Computed values

Ag2PbBiF8 (P-1)
functional: r2SCAN meta-GGA
energy of formation: -2.01 eV per atom

Sc2ZrFe4Ge4 (Immm)
functional: r2SCAN meta-GGA
energy of formation: -0.48 eV per atom

Y4PdO7 (P-1)
functional: r2SCAN meta-GGA
energy of formation: -3.31 eV per atom

Ir2ZrAl (P4/mmm)
functional: r2SCAN meta-GGA
energy of formation: -0.98 eV per atom

Ti4TaAl5 (P4/mmm)
functional: r2SCAN meta-GGA
energy of formation: -0.41 eV per atom

Fe2RuGa (F-43m)
functional: r2SCAN meta-GGA
energy of formation: -0.14 eV per atom

SrAg4In4 (I4/m)
functional: r2SCAN meta-GGA
energy of formation: -0.13 eV per atom

ordered NiSn0.5Ge0.5 (P-6m2)
functional: r2SCAN meta-GGA
energy of formation: -0.19 eV per atom